compound  space group  case  functional  remark  result
fluorinated (-111) surface of monoclinic HfO2 with 18.3 F atoms per nm²  -  reaction Hf(SCH3)3* + F* + CH3SH(g) → Hf(SCH3)4* + HF(g) at a top Hf atom (originally bonded to 6 F; already out on the surface, 6.3 Å from its lattice site), in a rebuilt form of the surface, 1.31 nm² cell  ωB97M-V//r²SCAN+rVV10  not checked against measurements; includes a rearrangement of the surface; the surface has many rebuilt forms, and lower ones may exist; the surface is metastable, as it has a lower form  reaction energy of ligand uptake 0.80 eV
c-silicon  -  substitutional I atom (ISi), charge +2, 1 unpaired electron  r²SCAN  -  nearest-neighbor I–Si distance 2.75 Å; bond-stretching force constant k between I and its nearest Si neighbor 1.4 eV/Å²; d(I–Si) for the 2nd–4th nearest Si atoms 2.82 Å; bond-stretching force constant between iodine and each of its 2nd to 4th closest silicon atoms 0.4 eV/Å²
bromellite (beryllia)  -  substitutional Ce impurity at the Be site (CeBe)  r²SCAN  may be far off, from a poor partition  Bader charge on Ce for defect charge state q = +2 2.31 e; Bader charge on Ce for defect charge state q = +1 1.98 e; Bader charge on Ce for defect charge state q = 0 1.48 e; Bader charge on Ce for defect charge state q = -1 0.99 e; Bader charge on Ce for defect charge state q = -2 1.05 e; Bader charge on Ce for defect charge state q = -3 0.99 e
an O vacancy with added S near the interface of amorphous La2O3 on amorphous SiO2  -  1.8 Å into the amorphous La2O3 from interface 1  HSE  one site in one model; the defect moves or rebonds away from this site; its depth differs with its charge; this method missed its lab check  isotropic S-33 hyperfine coupling constant of the atom with the largest spin density, charge state +1 54.7 MHz
Pt on Si's site with added H near the interface of SiO2 on Si(001)  -  3.6 Å into the Si from interface 1  HSE  one site in one model  net spin magnetic moment in charge state -2 1 μB; max. Hirshfeld spin per atom (Pt, q = -2) 0.24 μB
gas-phase abstraction Ir(cod)Cp + CH3 → Ir(cyclo[CH2CH2CHCHCH2CHCHCH])Cp + CH4  -  cod: 1,5-cyclooctadiene  ωB97X-D3(BJ)  -  reacting C-H bond length in reactant 1 1.10 Å; Mayer bond order of the first reactant's reacting carbon–hydrogen bond 0.93; Hirshfeld charge q_Ir in reactant 1 0.19 e; Hirshfeld partial charge on C at the reaction center of the first reactant -0.08 e
reaction [Bi(NH2OH)(H2O)7]³⁺ + NH2OH ⇌ [Bi(NH2OH)2(H2O)6]³⁺ + H2O in aqueous solution  -  ligand, in any protonation state: hydroxylamine  ωB97M-V/C-PCM//B3LYP-D4 with no outer waters  the same calculation in ωB97M-V/SMD missed its lab check  lg K for complex formation at 25 °C 6.4
reaction Co(iPr-amd)2* + H* → Co(iPr-amd)* + HiPr-amd* on Co/Si-terminated CoSi(100) precovered with 10.2 H per nm²  -  1.56 nm² cell, HiPr-amd: N,N'-diisopropylacetamidine, iPr-amd: N,N'-diisopropylacetamidinate  r²SCAN+rVV10//rev-vdW-DF2  the same calculation in rev-vdW-DF2 missed its lab check on clean surfaces' barriers; the energy of spin polarization is rev-vdW-DF2's; close to its periodic image, so may depend on the cell's size; the barrier may be far too high, as the path may not begin at the reactant's lowest pose; the slab's lower magnetic state isn't used  reaction barrier referenced to the separately adsorbed reactants 1.59 eV
elementary step CoH(PF3)3* → CoH(PF3)2* + PF3* on CoSi2(110) with mixed Co/Si termination  -  -  r²SCAN+rVV10//rev-vdW-DF2  the same calculation in rev-vdW-DF2 missed its lab check  activation barrier relative to the adsorbed reactant 1.04 eV
alpha-aluminium oxide  R-3c  Ca–F defect pair (CaAl–FO), charge -1, spin 1/2, about C1 symmetry, nucleus: Al with 5 O at 1.81 to 2.04 Å, 2.72 Å from the atom with the most spin  DD-PBE0 on HSE06 geometries  this charge is never the stable one  quadrupole coupling constant C_Q(²⁷Al) -5.11 MHz; Voronoi spin population of the atom 0.080 electrons
Ge(100)-(2×1):H with one H per dimer atom  -  etch step Br2(g) → Br (held as an anion, near the surface but with no covalent bond to it) + Br (on a further Ge and a further Ge), with the surface's Ge-Ge parted (the first reaction of Br2 near the Ge-Ge back bond of (*Ge)2GeBr2; once the site has reacted with 1 HBr), 1.28 nm² cell  r²SCAN+rVV10  -  ΔZPE‡ (relative to the adsorbed state) 0.00 eV; zero-point vibrational energy (ZPVE) contribution to the transition state energy relative to isolated reactants 0.01 eV; ΔZPE_ads (before reaction) 0.01 eV; ZPE correction to the reaction energy (separated reactants → product) 0.02 eV
α-cristobalite SiO2(101) with 4.9 single silanols per nm²  -  band of the bend of OH bonded to Si (2 modes per cell) at the reacting site before the step O-HfI3* + NH3 → O-HfI2(NH2)* + HI (earlier: HfI4 binds at O-H and loses I as HI), 1.6 nm² cell  rev-vdW-DF2  not checked against measurements  IR intensity per cell with the field normal to the surface 110 km/mol
zinc-blende gallium antimonide  F-43m  Li interstitial defect (Li(i)), with the pure elements as reservoirs  HSE  an unsure finite-size correction; a lower state may be missing; not checked against measurements  ΔH_f (E_F = E_VBM + E_g/2) -0.31 eV; energetically most favorable charge state, Fermi level halfway between VBM and CBM 1 e; charge-state +1 formation energy (E_F at the VB maximum) -0.75 eV
isolated Na atom on pristine W2N(001) (tetragonal, prototype β-Mo2N)  -  -  rev-vdW-DF2  the surface is metastable, as it has a lower form  adatom–W bond length (shortest) at the most stable site 3.34 Å; perpendicular height over the clean surface's highest atom, in the most favorable site 2.32 Å; q_Bader at the most stable adsorption site 0.68 e; magnitude of the Hirshfeld atomic spin population N↑ − N↓ of the adatom at the minimum-energy site 0.00 μB
gaseous AlMe(OMe)  -  name: methoxo(methyl)aluminium  G0W0@ωB97X-D3(BJ)//ωB97X-D3(BJ)  not checked against measurements  binding energy of occupied level 7, counted from the highest, with levels of like energy grouped 15.3 eV; binding energy of occupied level 8, counted from the highest, with levels of like energy grouped 15.4 eV; binding energy of occupied level 9, counted from the highest, with levels of like energy grouped 16.2 eV; binding energy of occupied level 10, counted from the highest, with levels of like energy grouped 22.1 eV; binding energy of occupied level 11, counted from the highest, with levels of like energy grouped 22.1 eV; binding energy of occupied level 12, counted from the highest, with levels of like energy grouped 30.3 eV
ZnInGaO4 (indium gallium zinc oxide)  R3m  substitutional Co impurity at the Zn site (CoZn), ordered model, neutral, 3 unpaired electrons, 1e20 defects/cm³  HSE06 (partly with r²SCAN force constants) + T-matrix and Boltzmann transport  the same calculation in r2SCAN missed its lab check; leaves out scattering by the defect's spin or reorientation; the real, disordered material conducts heat much less well  mean phonon relaxation rate due to defect scattering at 0.5 THz 0.00024 ns⁻¹; mean phonon relaxation rate due to defect scattering at 1 THz 0.0050 ns⁻¹; mean phonon relaxation rate due to defect scattering at 1.5 THz 0.034 ns⁻¹; mean phonon relaxation rate due to defect scattering at 2 THz 0.11 ns⁻¹; mean phonon relaxation rate due to defect scattering at 3 THz 3.0 ns⁻¹; mean phonon relaxation rate due to defect scattering at 4 THz 3.7 ns⁻¹
amorphous Ga-Zn oxide (Ga:Zn = 1:1)  -  O atom (bonded to 3 Ga; 3.62 Å from the defect) at interstitial H (charge +1; as a hydroxyl; nearest metals Ga at 2.4 Å, Zn at 2.4 Å, Ga at 3.0 Å, Zn at 3.1 Å and Zn at 3.5 Å)  r²SCAN  such values missed their lab check; a learned potential made the glass  ¹⁷O C_Q 4.18 MHz; asymmetry parameter η of the electric field gradient tensor 0.17
Pt(MeCp)Me3 adsorbed on bare GaAs(110)  -  coverage 0.74 per nm², intact  HSE06-D3//r²SCAN+rVV10  the same calculation in r2SCAN+rVV10 missed its lab check; partly dissociated, with a bond stretched by over 18%  energy of adsorption, negative when adsorption is favorable -1.31 eV
beta-Si3N4 (0001) (clean surface)  -  F atom (bonded to Si of the surface; F-surface Si 1.58 Å; one of 2 alike) of the adsorbed product of the step WF5* → WF4* + F* (earlier: WF6 dissociates at its bond to F), coverage 0.67 per nm²  HSE06 ΔSCF on r²SCAN+rVV10 geometries  not checked against measurements; the surface is metastable, as it has a lower form; the product may have lower forms  F 1s binding energy minus that of F bonded to W in gaseous WF6 -1.95 eV
INT2 for Si–Ge cleavage by HF in the SiGe cluster model Si(GeH3)(OH)2-GeH3 in aqueous solution  -  4 further explicit waters, etchant at 1 mol/L, associative path; at this point: with the bond broken and a new group on the center  B3LYP-D4/C-PCM  -  Si–Ge(leaving group) distance 4.196 Å; silicon–fluorine distance in the new bond 1.628 Å; angle between the newly bound group and the leaving group at the reaction center 146 °
(η⁵-C5H5)Co(CO)2 on bare Ta(110)  -  coverage 0.81 per nm², intact  vdW-DF2  -  minimum C-Ta distance between adsorbate C and surface Ta 2.17 Å
gaseous RuH2(PF3)4  -  name: dihydridotetrakis(trifluorophosphine)ruthenium  G0W0@ωB97X-D3(BJ)//ωB97X-D3(BJ)  not checked against measurements  binding energy of occupied level 7, counted from the highest, with levels of like energy grouped 16.2 eV; binding energy of occupied level 8, counted from the highest, with levels of like energy grouped 16.7 eV; binding energy of occupied level 9, counted from the highest, with levels of like energy grouped 17.8 eV; binding energy of occupied level 10, counted from the highest, with levels of like energy grouped 18.9 eV; binding energy of occupied level 11, counted from the highest, with levels of like energy grouped 19.7 eV; binding energy of occupied level 12, counted from the highest, with levels of like energy grouped 19.8 eV
indium gallium oxide (amorphous, 1 In per 1 Ga)  -  In atom (bonded to 5 O and 1 H; to 6 O without the defect; 1.97 Å from the defect) at an O vacancy holding one H (charge -1; as H on metal; the missing O was bonded to 4 In; nearest metals In at 2.0 Å, In at 2.1 Å, In at 2.3 Å, In at 2.4 Å and In at 3.8 Å)  LAK on r²SCAN geometries  such values missed their lab check, which had only other elements; a learned potential made the glass; it may ionize in a larger cell; metals trap two of the electrons, and in HSE06 such forms are almost never as stable as charge +1  ¹¹⁵In nuclear quadrupole coupling constant (C_Q) -248 MHz
clean Co(0001)  -  surface Co atom (bonded to 9 Co, and to S of the adsorbate; 0.1 Å above the adsorbate-free surface's top heavy atom; one of 2 alike) beside intact adsorbed BuSH, coverage 1.19 per nm²  PBEsol ΔSCF on r²SCAN+rVV10 geometries  its lab check passed, but had no case like this; its calibration, in a metal, may not carry over; at best metastable, as a reacted form is lower; about the mean of a spin-split line  E_B(Co 2p3/2) (E_F = 0, calibrated to one experimental line) 778.21 eV